Cs2MnF5 (P4/mmm) / PBEsol / magnetic moment: 0.00 Bohr magnetons per atom
CdIr₂Ge₂ (I4/mmm) / LDA+SOC / density of states N(E) averaged over approximately EF ± 0.2 eV: 0.288 states/eV per atom
CaAg₂In (Fm-3m), fixed YAg₂In cell / HSE06 / calculated band gap Eg: 0.00 eV
LaBiAl₂O₆ (R3), under biaxial strain of +1% in the (0001) plane / HSE06 / calculated band gap Eg: 4.56 eV
Be₂CdZnSe₄ (P3m1) / r2SCAN (remark: without LO-TO splitting) / highest Γ-point phonon frequency: 542 1/cm
AlN / DD-r2SCANH / calculated band gap Eg: 6.55 eV; vs lab value: band gap = 6.2 eV (2H, direct)
TlGaO2Cl2 (C2/c) / rVV10 / effective mass of electrons: 0.23 m_e
Ge2STe3 (Cm), +0.8% biaxial strain in the (001) plane / HISS (remark: doubtful: a label or description may not fit the structure that was computed) / calculated Eg (direct): 1.120 eV